{"formula": "unsupported 3-cation-layer (001) slab cleaved from ferroelectric o-Hf₀.₅Zr₀.₅O₂ (Pca21)", "case": "polar axis c, Hf and Zr in alternate planes, with 1 × (F⁻ added on the positive face and O replaced by F on the negative face) per 26 Å² cell", "xc": "HSE06 on r2SCAN+rVV10 geometries", "remark": "not checked against measurements", "surface energy per unit area (mean of both faces, relative to the crystal and free HF and H2O at 0 K) [J/m²]": 1.0, "energy with respect to the bulk monoclinic (P21/c) phase and isolated HF and H₂O molecules at 0 K [meV per cation]": 608.0, "bulk energy of the parent phase with respect to monoclinic P21/c bulk [meV per cation]": 67.1, "per-pair energy of placing charges on the bare film's surfaces by reaction with HF and elimination of H₂O (negative means energetically favourable) [eV]": -3.870, "E_vac(P+ face) − E_vac(P− face) [eV]": -1.38, "ionization potential change ΔI compared with the bare slab (bulk valence band top to vacuum level, both faces averaged) [eV]": -0.03}
{"formula": "c-ZrO₂ (110) slab in vacuum (Fm-3m, 7 cation layers)", "case": "bare, held to its symmetry", "xc": "r2SCAN on r2SCAN+rVV10 geometries", "remark": "not checked against measurements; keeps its phase only while its symmetry is held", "surface energy per unit area (mean of both faces) [J/m²]": 1.5, "energy with respect to the bulk monoclinic (P21/c) phase [meV per cation]": 669.0, "unsigned vacuum potential jump ΔV_vac between opposite faces [eV]": 0.00}
{"formula": "unsupported 2-cation-layer (010) slab cleaved from ferroelectric o-HfO₂ (Pca21)", "case": "polar axis c, with 2 H2O taken up on each face per 26 Å² cell", "xc": "r2SCAN+rVV10", "remark": "this method missed its lab check", "surface energy per unit area (mean of both faces, relative to the crystal and free H2O at 0 K) [J/m²]": -0.1, "ΔE_ads per H₂O vs. the bare slab (exothermic if negative) [eV]": -1.877}
{"formula": "a free-standing (01-11) film of 6 cation layers cut from hexagonal (P-3m1) La2O3", "case": "indexed on a 3.9 × 3.9 × 6.1 Å cell, 2×1 cell, with 5 HF taken up on each face per 55 Å² cell", "xc": "r2SCAN on r2SCAN+rVV10 geometries", "remark": "not checked against measurements", "surface energy per unit area (mean of both faces, relative to the crystal and free HF at 0 K) [J/m²]": -2.1, "energy relative to the bulk hexagonal (P-3m1) phase and free HF at 0 K [meV per cation]": -596.6, "ΔE_ads per HF vs. the bare slab (exothermic if negative) [eV]": -1.945}